Task: estimate the HSE06 result for vanadium on the Si site in 4H-SiC (4H polytype, charge -1, spin 1, on the quasi-cubic site of Si, about C3v symmetry, nucleus: Si with 4 C at 1.88 to 1.90 Å, 4.39 Å from the atom with the most spin, mean of 3 alike) (remark: the isotropic part lacks core polarization).
Answer: ²⁹Si a_iso -0.73 MHz and anisotropic ²⁹Si hyperfine constant b (A∥ = a + 2b) -0.18 MHz

Q: What does r²SCAN on HSE06 geometries give for the Pt–Sb complex (Pt_Si–Sb_Si) in Si (charge 0, spin 1/2, about Cs symmetry, nucleus: Si with 4 Si at 2.35 to 2.37 Å, 3.85 Å from the atom with the most spin, mean of 2 alike) (remark: the isotropic part lacks core polarization)?
A: The ²⁹Si a_iso is -40.2 MHz and the anisotropic ²⁹Si hyperfine constant b (A∥ = a + 2b) is -4.78 MHz.